Simulation summary

compound & space group & case & functional & remark & result \\
\hline
amorphous SiO2 with 4.1×10¹⁴ OH/cm² & - & tetrakis(dimethylamido)hafnium adsorbed on a full inhibitor layer of HCOOH (bound by HCOOH + OH* → CHO2* + H2O; 4.1 per nm²), less one molecule per cell,, in-plane cell area 1.45 nm² & optB88-vdW//r²SCAN+rVV10 & not checked against measurements; one patch of a glass that a learned potential made; the slab has a lower form & ΔE_ads for the molecularly adsorbed state (negative = stable) -1.23 eV \\
amorphous mixed oxide of indium, gallium and zinc in the atomic proportions 1:4:1 & - & Ga atom (bonded to 4 O; 3.35 Å from the defect) at an O vacancy holding two H (charge +2; as one H on metal and a hydroxyl; the missing O was bonded to 1 In and 2 Ga; nearest metals Ga at 1.6 Å, Ga at 2.0 Å, In at 2.6 Å, Ga at 3.2 Å and Ga at 3.3 Å) & LAK on r²SCAN geometries & such values missed their lab check; a learned potential made the glass & C_Q(⁷¹Ga) -7.3 MHz \\
thermal ALD of TiSi on Si-terminated TiSi(210) (axes b < c < a) from TiCl4, then SiCl4, then H2 & - & doses: 10 Pa for 2 s then 100 Pa for 10 s then 100 Pa for 10 s, with 5 s purges & a mean-field microkinetic model on r²SCAN+rVV10//rev-vdW-DF2 (worse than guessing on published processes) & this model missed its lab check; no growth of TiSi, with solid TiCl3 favoured; that may be false, as this functional puts deposition too far uphill & net Si growth per cycle at 100 °C 0.00 atoms/nm²; net Ti growth per cycle at 100 °C 0.00 atoms/nm² \\
H-covered 4H-SiC(0001) with bilayer steps, apart from the reacting sites & - & reaction AlCl3(g) → AlCl2* + Cl* (dissociative adsorption) at two neighbouring atoms of a step's edge (bare C and bare C), in-plane supercell area 2.62 nm² & r²SCAN+rVV10 & this method missed its lab check on barriers; a higher saddle may lie on the way; a spin crossing wasn't calculated; the saddle covers only a later part of the step & activation energy from the start of the reaction path 0.24 eV; ETS − E(separated reactants) -1.50 eV; energy barrier of the reverse step 0.10 eV \\
gaseous NiBr(NH2) & - & name: amidobromonickel & ωB97X-D3(BJ) & - & zero-point energy 0.691 eV; lowest harmonic vibrational frequency 86 cm^-1; highest harmonic vibrational frequency 3660 cm^-1 \\
the aqueous cleavage of the Si-H bond of Si(NH2)3-H (a cluster model of hydrogen-rich nitride or polysilazane) by water & - & 3 further explicit waters, in pure water, associative path & ωB97M-V/SMD//B3LYP-D4 & this method missed its lab check & complexation free energy at 25 °C (reactant complex minus separated reactants) 14.7 kJ mol⁻¹; Gibbs energy of activation for TS1 measured from the separated reactants (Si-O formation and H transfer, 25 °C) 71.5 kJ mol⁻¹; free energy of intermediate 1 (adduct) at 25 °C with respect to the separated reactants -11.2 kJ mol⁻¹; relative free energy ΔG of transition state 2 (Si–O bond making accompanied by 2 H transfers) at 25 °C with the separated reactants taken as zero 59.4 kJ mol⁻¹; G_rel of intermediate 2 (adduct, 25 °C, reference: reactants at infinite separation) -18.9 kJ mol⁻¹; Gibbs free energy of TS3 (Si-H bond cleavage) relative to the separated reactants at 25 °C 50.7 kJ mol⁻¹ \\
bare Cu(100) & - & ordered monolayer of the phosphonic acid C18H39O3P (R-PO(OH)2 → RPO3* + H2, R = octadecyl), 5.26 molecules per nm², 2 per cell & optB88-vdW on rev-vdW-DF2 geometries & this kind of calculation missed its lab check; such changes were mostly too negative; noisy by about 0.05 eV & work-function modification Δϕ due to the coating 0.37 eV \\
thermal ALD of Mo3Si on Si-terminated Mo3Si(110) from Mo(PF3)6, then SiH4 & - & doses: 10 Pa for 2 s then 100 Pa for 10 s, with 5 s purges & a mean-field microkinetic model on r²SCAN+rVV10//rev-vdW-DF2 (worse than guessing on published processes) & this model missed its lab check; no growth of Mo3Si; that may be false, as this functional puts deposition too far uphill & net Mo growth per cycle at 100 °C 0.00 atoms/nm²; net Si growth per cycle at 100 °C 0.00 atoms/nm²; net Mo growth per cycle at 200 °C 0.00 atoms/nm²; net Si growth per cycle at 200 °C 0.00 atoms/nm²; net Mo growth per cycle at 300 °C 0.00 atoms/nm²; net Si growth per cycle at 300 °C 0.00 atoms/nm² \\
SiH4 adsorbed on the bare (111) facet of Pd & - & coverage 0.95 per nm², reacted: split into SiH (on Pd) and 3 × H (on Pd), 3 Si-H bonds opened & vdW-DF2 & - & shortest Si-Pd bond length between adsorbate and surface 2.28 Å \\
conversion of (acac)Al(N(CH3)2)2* to (acac)Al(N(CH3)2)* plus N(CH3)2* on NiAl(110) terminated by both Al and Ni atoms & - & acac: acetylacetonate & rev-vdW-DF2 & - & Al-N bond length in the transition state (breaking bond) 3.50 Å; rigid-slab imaginary frequency at the first-order saddle point, given as a positive number 19 cm^-1; Bader charge on the adsorbate in the transition state (net) -0.27 e; zero-point energy contribution to the forward activation barrier -0.04 eV \\
gaseous SF⁺ & - & triplet, cation of: sulfur monofluoride & ωB97X-D3(BJ) & - & zero-point energy 0.066 eV; harmonic frequency 1061 cm^-1 \\
(010)-oriented monoclinic HfO2 between two (001)-oriented TiN electrodes with O added at an areal density of 7.5 nm⁻² & - & O atom (bonded to 1 Ti at 1.95 Å and 2 Hf at 2.13 to 2.17 Å; 1.6 Å from the defect's centre; 1.9 Å into the monoclinic HfO2(010) from the electrode's outer plane) at an O vacancy (2.1 Å into the monoclinic HfO2(010) from the electrode's outer plane) in a stack & r²SCAN ΔSCF & atoms' shifts narrowly missed their lab check; one small model of the interface; includes a wider rearrangement of the stack & O 1s chemical shift relative to the same atom in the absence of the defect 0.36 eV \\
amorphous In2O3 & - & O atom (bonded to 3 In at 2.01 to 2.09 Å), sample 3, generated by quenching, no defect introduced & HSE06 on r²SCAN geometries & such values missed their lab check; a learned potential made the glass & nuclear quadrupole coupling constant C_Q of ¹⁷O 5.06 MHz \\
fragmentation of gaseous SnClBr2⁺ to SnClBr⁺ and a neutral Br atom & - & - & ωB97M-V//ωB97X-D3(BJ) & not checked against measurements & D(0 K) 2.63 eV \\
freestanding (100)-oriented monoclinic Hf0.5Zr0.5O2 (P21/c) thin film with a thickness of 6 cation layers & - & alternating Hf and Zr planes, -3% biaxial strain, clean surfaces & r²SCAN+rVV10 & not checked against measurements; the k-mesh can miss a band edge & ionisation energy I (mean of top and bottom faces) 7.56 eV; Eea averaged over the two sides 3.22 eV; calculated VBM–CBM gap (counting any surface states) 4.35 eV \\
Al1 Mo3 & Pm-3n & Mo interstitial, most stable open-site configuration found, dumbbells excluded & DFT-r2SCAN & - & defect relaxation volume (128-site supercell) 25.9 Å^3 \\
gaseous BF2(NH3) & - & name: amminedifluoroboron & ωB97X-D3(BJ) & - & charge on the B atom from Hirshfeld population analysis (HPA) 0.05 e; q_Hirshfeld per F atom -0.22 e; Hirshfeld ligand charge q(NH₃) 0.39 e; Hirshfeld spin density on B 0.72; Hirshfeld spin on each F 0.07; sum of Hirshfeld atomic spin populations over the NH3 ligand 0.13 \\
diamond (C) & - & substitutional Cu atom, net spin moment: 3 μB for charge 0, 2 μB for charge -1 & DFT-r2SCAN & such energies were too low in their lab check & vertical optical emission energy, conduction band to defect, charge 0 before capture 1.93 eV; E_opt (vertical), electron photoionization to the conduction band from charge -1 2.26 eV; classical (Franck-Condon) emission energy for radiative hole capture at charge -1 2.10 eV; vertical photoionisation energy for hole release from charge state 0 2.43 eV \\
bare Ru(0001) versus amorphous Si3N4 with 4.3 NH2 and 4.3 NH per nm² & - & initial uptake of bis(ethylcyclopentadienyl)ruthenium after the inhibitor bis(dimethylamino)dimethylsilane (100 Pa; a full layer wherever it stays), precursor partial pressure 10 Pa & transition-state theory on rev-vdW-DF2//r²SCAN+rVV10 (no better than guessing on published processes) & this method missed its lab check on sticking probabilities; first steps on ideal surfaces, not a film's selectivity; one patch of a glass that a learned potential made; the slab has a lower form; this approach missed its lab check on selectivity; uptake on Ru(0001) is rough; uptake on Si3N4 is rough & base-10 logarithm of the uptake rate on Ru(0001) relative to Si3N4 at 150 °C 17.5; base-10 logarithm of the uptake rate on Ru(0001) relative to Si3N4 at 250 °C 14.2; base-10 logarithm of the uptake rate on Ru(0001) relative to Si3N4 at 350 °C 11.9 \\
outward diffusion of C at the Al-terminated RuAl(100) surface & - & 1.4 C atoms/nm², from its most stable site 2.15 to 4.3 Å deep to that up to 2.15 Å deep & BEEF-vdW + harmonic transition-state theory on rescaled rev-vdW-DF2 geometries and vibrations & not checked against measurements & lg(k/s⁻¹) at 200 °C -8.6; lg(k/s⁻¹) at 300 °C -4.8; lg(k/s⁻¹) at 400 °C -2.1 \\
vanadium on Mo's site beside a vacancy of S in free-standing monolayer 2H-MoS2 & - & - & rev-vdW-DF2 & not checked against measurements & formation energy when neutral (from bcc V, bcc Mo and α-S) 2.90 eV \\
*Ti(CH3)Cl2 → *TiCl2 + *CH3 on the Al-terminated (110) facet of Al3Ti & - & - & harmonic transition-state theory on r²SCAN+rVV10//rev-vdW-DF2 & the same calculation in rev-vdW-DF2 missed its lab check on barriers; may include the slab's own magnetism & log10 of the rate constant of the forward reaction in s⁻¹ at 200 °C 7.8; log10 of the rate constant of the forward reaction in s⁻¹ at 300 °C 8.8; log10 of the rate constant of the forward reaction in s⁻¹ at 400 °C 9.6 \\
clean tungsten (110) surface & - & reaction Hf(MeCp)2Me(OMe) → Hf(MeCp)2(OMe)* + Me* (Hf(MeCp)2Me(OMe) = methoxo(methyl)bis(methylcyclopentadienyl)hafnium) at a full inhibitor layer of trimethoxy(propyl)silane (bound by Si(nPr)(OMe)3 → SiC5H13O2* + CH2O* + ½ H2; 2.0 per nm²), in-plane cell area 1.48 nm² & r²SCAN+rVV10 & not checked against measurements; a product has no bond to the surface, and might desorb; the inhibitors move aside, over an unknown barrier & reaction energy from the separated reactants to the adsorbed products -0.40 eV \\
polar orthorhombic (Pca21) ZrO2 with Si on 6.25% of the cation sites & - & (111) film at 0% biaxial strain, one quasi-random Zr30Si2O64 cell & r²SCAN+rVV10 & not checked against measurements & a-axis lattice parameter 5.290 Å; lattice constant b 5.052 Å; lattice constant c 5.056 Å \\
monoclinic ZrO2 & P21/c & Fe on Zr's site, charge -1, spin 5/2, about C1 symmetry, nucleus: O with 3 Zr at 2.14 to 2.30 Å and 1 Fe at 2.17 Å, 2.17 Å from the atom with the most spin & DFT-HSE06 & - & ¹⁷O principal hyperfine coupling constant (smallest in magnitude) -5.79 MHz; ¹⁷O principal hyperfine coupling constant (middle by magnitude) -6.38 MHz; ¹⁷O A-tensor eigenvalue of largest magnitude -12.3 MHz; A_iso^core(¹⁷O) 1.77 MHz \\
C1 Ga1 Sc3 & Pm-3m & r2SCAN-relaxed structure & r²SCAN + spin-orbit coupling + Boltzmann transport with a constant mean free path & the same calculation in r2SCAN missed its lab check; its Fermi surface is small, so slight doping could change this greatly & single-band carrier concentration at 295 K from the absolute value of the mean RH 0.0397 ×10²² cm⁻³; Hall-effect mobility at 295 K per nm of carrier mean free path 6.20 cm²/(V s) \\
dissociation of adsorbed H2 into 2 H adatoms on Mo(110) with N(CH3)2 preadsorbed at 4.5 nm⁻² & - & slab cell with a surface area of 1.12 nm² & RPBE//rev-vdW-DF2 & the layer rearranges into a higher form than its reference, and a lower one may exist; no saddle, as the path falls straight to the products & proposed-path peak energy vs. separately adsorbed products 1.37 eV; E_max of the proposed path vs. gas-phase reactant 0.31 eV \\
the reactant complex of the gas-phase protolysis WH2Cp2 + HCOOH → WH(HCOO)Cp2 + H2 & - & singlet & ωB97M-V//ωB97X-D3(BJ) & not checked against measurements & enthalpy minus the summed enthalpies of the isolated reactants, all at 298 K -40.7 kJ mol⁻¹ \\
gaseous RhCp(OH2) & - & name: aqua(cyclopentadienyl)rhodium & binary-encounter-Bethe (BEB) theory on Hartree-Fock orbitals with an ωB97M-V threshold & not checked against measurements; Hartree-Fock's electronic state may differ from DFT's & Maxwellian-averaged ionization rate coefficient at an electron temperature of 2 eV 1.9e-15 m³/s; Maxwellian-averaged ionization rate coefficient at an electron temperature of 3 eV 9e-15 m³/s; Maxwellian-averaged ionization rate coefficient at an electron temperature of 5 eV 4e-14 m³/s; Maxwellian-averaged ionization rate coefficient at an electron temperature of 10 eV 1.6e-13 m³/s \\
clean (001) surface of C54-TiSi2 & - & reaction C4H7O* → C3H7* + CO* at a full inhibitor layer of butanal (bound by butanal → C4H7O* + H*; 3.8 per nm²), in-plane cell area 1.57 nm² & transition-state theory on optB88-vdW//r²SCAN+rVV10 & r2SCAN+rVV10 missed its lab check on layers' densities and losses; the product can fall back, so it assumes a further step that takes 1 s; the products may lie far above their lowest places; the slab has a lower form & log10 of the net rate per site in s⁻¹ at 150 °C, ignoring competing reactions -14.7; log10 of the net rate per site in s⁻¹ at 250 °C, ignoring competing reactions -11.9; log10 of the net rate per site in s⁻¹ at 350 °C, ignoring competing reactions -10.0; log10 of the net rate per site in s⁻¹ at 450 °C, ignoring competing reactions -8.6 \\
amorphous TiO2 with 4.1×10¹⁴ OH/cm² & - & reaction Ru(tmm)(CO)3 → Ru(tmm)(CO)2* + CO (Ru(tmm)(CO)3 = tricarbonyl(trimethylenemethane)ruthenium) at a full inhibitor layer of trimethoxy(propyl)silane (bound by Si(nPr)(OMe)3 + H* → SiC5H13O2* + CH4O; 2.0 per nm²), surface cell area 1.46 nm², p = 10 Pa & transition-state theory on r²SCAN+rVV10 & not checked against measurements; one patch of a glass that a learned potential made; with estimated vibrations & log10(ν / s⁻¹) of the reaction out of the adsorbed state at 250 °C 12.7; log10 of the forward rate constant from the adsorbed state (s⁻¹) at 250 °C -5.7 \\
the gas-phase dissociative ionization e⁻ + SiMe2Et → SiMeEt + CH3⁺ + 2 e⁻ & - & - & B2GP-PLYP-D3(BJ)//ωB97X-D3(BJ) & not checked against measurements & thermochemical onset at 0 K 12.45 eV \\